First-principles data

We ran r2SCAN+rVV10 on melt-quenched amorphous Ge–As–P–Te (36 at.% Ge, 27 at.% As, 7 at.% P and 30 at.% Te) (remark: a learned potential made the glass) and found that its isochoric specific heat capacity from harmonic phonons at 500 K is 0.282 J/(g K) and its isochoric specific heat capacity from harmonic phonons at 600 K is 0.284 J/(g K).